{"formula": "supported Al_3 cluster on NH2- and NH-covered β-Si3N4(10-10) (4.5 and 4.5 per nm², respectively)", "case": "unreacted with the surface", "xc": "GGA-PBEsol", "remark": "the same calculation in r2SCAN+rVV10 missed its lab check; an atom lies within the surface; the flat form isn't level", "energy change on going from the flat-lying to the heaped or upright form [eV]": 0.09}